According to DFT (r2SCAN), Ba3Lu2Se6 in I4/mmm has a formation energy of -2.20 eV/atom.